Task: estimate the rev-vdW-DF2 on r2SCAN+rVV10 geometries result for a single K atom on freestanding graphene with a four-atom vacancy (one C atom and its three neighbours missing) (remark: not checked against measurements).
Answer: barrier to cross the sheet from its landing position 3.19 eV

Q: What does r2SCAN+rVV10 give for one Ni atom on free-standing pristine monolayer 1T-HfSe2 (remark: not checked against measurements; may not be converged)?
A: The barrier to cross the sheet from its landing position is 1.80 eV.

Task: estimate the r2SCAN+rVV10 result for one Au atom on free-standing monolayer 1H-MoS2 with one Mo vacancy (remark: not checked against measurements; leaving the opening costs more).
Answer: barrier to cross the sheet from its landing position 0.07 eV and energy barrier for passing through the monolayer from its lowest-energy site 0.25 eV

Q: What does rev-vdW-DF2 on r2SCAN+rVV10 geometries give for one Cs atom on free-standing pristine monolayer 1H-WSe2 (remark: not checked against measurements)?
A: The barrier to cross the sheet from its landing position is 11.10 eV.

Q: What does RPBE on r2SCAN+rVV10 geometries give for one Ta atom on an unsupported 1H-MoS2 monolayer in which a single Mo is replaced with Re (remark: not checked against measurements)?
A: The barrier to cross the sheet from its landing position is 3.05 eV.

Task: estimate the RPBE on r2SCAN+rVV10 geometries result for Ru/1H-MoS2 free-standing monolayer with one S2 double vacancy, both S atoms of a column removed (one Ru atom) (remark: not checked against measurements).
Answer: barrier to cross the sheet from its landing position 2.87 eV

Task: estimate the RPBE on r2SCAN+rVV10 geometries result for one Mn atom on free-standing monolayer 1H-MoTe2 with O in place of one Te of the upper face (remark: not checked against measurements; assumes that the spin changes freely).
Answer: penetration barrier from above, relative to the landing site 1.04 eV, through-sheet diffusion barrier from below, starting at the landing site 0.37 eV and energy barrier for passing through the monolayer from its lowest-energy site 1.47 eV

Q: What does rev-vdW-DF2 on r2SCAN+rVV10 geometries give for one Li atom on free-standing monolayer 1T-PtS2 with one S vacancy in the upper face (remark: not checked against measurements)?
A: The penetration barrier from above, relative to the landing site is 1.89 eV and the through-sheet diffusion barrier from below, starting at the landing site is 1.96 eV.

Q: What does r2SCAN+rVV10 give for Ru adatom on free-standing 1H-WS2 monolayer with a WS_3 vacancy cut from the upper face, one W removed with three of its S neighbours (remark: not checked against measurements; the atom falls into the opening, which then holds it; a hop in from further out wasn't calculated; leaving the opening costs more)?
A: The penetration barrier from above, relative to the landing site is 0.00 eV and the through-sheet diffusion barrier from below, starting at the landing site is 0.00 eV.

Q: What does HSE06+rVV10 on r2SCAN+rVV10 geometries give for one Cu atom on free-standing single-layer 1H-MoS2 with 3 vacant S columns around one ring (remark: not checked against measurements; leaving the opening costs more)?
A: The barrier to cross the sheet from its landing position is 1.51 eV.

Q: What does HSE06+rVV10 on r2SCAN+rVV10 geometries give for one Rh atom on free-standing pristine hexagonal bilayer SiO2 (remark: not checked against measurements)?
A: The barrier to cross the sheet from its landing position is 0.21 eV and the energy barrier for passing through the monolayer from its lowest-energy site is 0.30 eV.

Q: What does rev-vdW-DF2 give for single Mn atom on suspended single-layer 1H-NbS2 with one V_S in the top face (remark: not checked against measurements; assumes that the spin changes freely)?
A: The penetration barrier from above, relative to the landing site is 1.71 eV and the through-sheet diffusion barrier from below, starting at the landing site is 2.10 eV.

Task: estimate the rev-vdW-DF2 on r2SCAN+rVV10 geometries result for single Li atom on freestanding monolayer 1H-WS2 with an O_S substitutional defect in the upper face (remark: not checked against measurements).
Answer: penetration barrier from above, relative to the landing site 5.47 eV and through-sheet diffusion barrier from below, starting at the landing site 5.09 eV

Task: estimate the RPBE on r2SCAN+rVV10 geometries result for Rh adatom on free-standing graphene with a F-passivated six-atom pore (one ring missing), one F on each of the 6 rim atoms (remark: not checked against measurements; a trap on the path costs more to leave).
Answer: barrier to cross the sheet from its landing position 1.60 eV

Q: What does rev-vdW-DF2 on r2SCAN+rVV10 geometries give for one Mn atom on free-standing graphene with a divacancy whose 4 rim atoms each carry one H (remark: not checked against measurements; a trap on the path costs more to leave; assumes that the spin changes freely)?
A: The barrier to cross the sheet from its landing position is 0.11 eV.

Q: What does RPBE on r2SCAN+rVV10 geometries give for a lone Cd atom on free-standing graphene with a triangular tetravacancy (central C and its three neighbours missing) singly H-terminated at its 6 rim sites (remark: not checked against measurements; assumes that the spin changes freely)?
A: The barrier to cross the sheet from its landing position is 2.73 eV.